Rb2AgZrOF5 (I4mm, No. 107) by AM05 -> volume 18.6 Å³ per atom
MgCdSn2O6 (Pm) by AK13 (remark: doubtful) -> direction-averaged hole mass mh (harmonic mean) 1.874 mₑ
HfTiMoPd (F-43m, No. 216) by r2SCAN -> bulk resistivity at room temperature 12.0 μΩ·cm
Y3Ag3ZrTe8 (R-3m) by B1WC -> calculated bandgap energy 1.12 eV